{"compound": "wurtzite beryllia", "system": "interstitial Pt", "method": "G0W0 from r²SCAN + r²SCAN relaxation energies", "remark": "a lower state may be missing; spin-orbit coupling matters here, and is left out; less sure for a partly filled d or f shell; the host's gap may be too narrow; not converged with the cell's size; not checked against measurements", "charge-state transition level (+1/0) referenced to the VBM [eV]": 4.27, "charge-state transition level (0/−2) referenced to the VBM [eV]": 7.65}
{"compound": "the reaction N2O* → N2* + O* on Rh(111) precovered with 1.9 acac per nm²", "system": "1.57 nm² cell, acac: acetylacetonate", "method": "rev-vdW-DF2", "dTS(N-O), breaking bond [Å]": 1.57, "magnitude of the TS imaginary frequency with the slab atoms held fixed [cm⁻¹]": 477, "Q_ads^TS (Bader, net) [e]": -0.82, "zero-point energy contribution to the forward activation barrier [eV]": -0.04}